First-principles data

DFT-PBE predicts that β-quartz O2Si has an energy relative to the P3221 structure of 2.22 meV/atom.